DFT results

| compound | space group | functional | field gradient Vzz (Sr) [×10²¹ V/m²] | field gradient's asymmetry (Sr) | quadrupole coupling size (Sr) [MHz] | highest NQR line (Sr) [MHz] | field gradient Vzz (Ga) [×10²¹ V/m²] | field gradient's asymmetry (Ga) |
|---|---|---|---|---|---|---|---|---|
| tetragonal Sr2GaBi5 | No. 107 | r2SCAN+rVV10 | -1.84 | 0.87 | 13.6 | 2.12 | 1.45 | 0.00 |